SrCaCu4Ge2 [P-6m2] by DFT (r2SCAN) → density of states at the Fermi level 0.30 per eV per atom
orthorhombic Sr2Ag9In3 [Cmcm] by DFT (r2SCAN) → density of states at the Fermi level 0.32 per eV per atom